Computed values

r2SCAN+rVV10 predicts that the band of the O-H stretch of weakly hydrogen-bonded OH bonded to Si (one mode per cell) on amorphous SiO₂ slab bearing 4.1 OH per square nanometer of surface (1.5 nm² cell) (remark: such values missed their lab check in r2SCAN+rVV10; one small patch, and a learned potential made the glass; rough for a hydrogen-bonded group) has an anharmonicity-corrected wavenumber (Morse model) of 3556 cm^-1. r2SCAN+rVV10 gives the band of the antisymmetric N-H stretch of weakly hydrogen-bonded NH2 bonded to Si (4 modes per cell) at the reacting site before the step N-MoF5* + N2H4 → N-MoF4(NHNH2)* + HF (earlier: MoF6 binds at N-H and loses F as HF; one surface proton had also moved) on β-Si3N4(0001) with 6.0 NH2 and 6.0 NH per nm² (1.5 nm² cell) (remark: such values missed their lab check in r2SCAN+rVV10; rough for a hydrogen-bonded group) an anharmonicity-corrected wavenumber (Morse model) of 3453 cm^-1.